Computed values

gaseous Re(OMe) (name: methoxorhenium) was studied in ωB97M-V//ωB97X-D3(BJ), where its Re 6s character of the orbital vacated on vertical ionization equals 80 %, its Re 5d character of the orbital vacated on vertical ionization equals 17 % and its hole-orbital RMS radius (vertical ionisation) equals 1.8 angstrom. Within ωB97M-V//ωB97X-D3(BJ), gaseous Re(OH)2 (name: dihydroxorhenium) (remark: a ground state's spin is unsure) is found to have a Re 6s character of the orbital vacated on vertical ionization of 59 %, a Re 5d character of the orbital vacated on vertical ionization of 38 % and a hole-orbital RMS radius (vertical ionisation) of 1.6 angstrom.